Computed values

Formula & Space group & System & Functional & Remark & Result \\
\hline
GeSi2N4 & P21/m & +1.6% uniaxial strain along [010] & revPBE & - & computed minimum direct band gap 3.902 eV \\
Al2GaN4Sc & P-42m & - & GGA-PBEsol & - & a-axis length 4.511 Å; lattice parameter c 4.563 Å; calculated density 4.017 g/cm3; average nearest-neighbour interatomic distance 1.938 Å; shortest bond length from Sc to its first coordination sphere 2.052 Å; maximum distance from Sc to its first-shell neighbors 2.052 Å \\
Hf2Li6Se7 & C2/c & - & GGA-PBE & doubtful & hole effective mass (harmonic mean over directions) 0.627 m₀ \\
CuI4In & P-3m1 & under biaxial strain of +2.4% in the (0001) plane & DFT-LDA & - & volume per atom 31.5 Å3/atom \\
Cs2Pb2F3I3 & Pmm2 & - & PET-MAD-S 1.6 (machine-learned potential) & - & E_form -1.93 eV per atom \\
Mo2NbReS8 & P3m1 & biaxially strained by +3% in the (0001) plane, cell otherwise fixed & DFT-LDA & doubtful & highest spin magnetic moment among all atomic sites 0.000 Bohr magnetons \\
CFe4 & Pm-3m & cell parameters taken from V4C & GGA-PBEsol & - & electronic density of states near the Fermi level (within about 0.2 eV) 1.095 states/eV per atom; spin polarisation near the Fermi level -44.27 %; highest spin magnetic moment among all atomic sites 3.050 Bohr magnetons \\
Mn3NPt & R-3m & under 4 GPa pressure & r2SCAN meta-GGA & - & magnetic moment per atom 0.00 μB per atom \\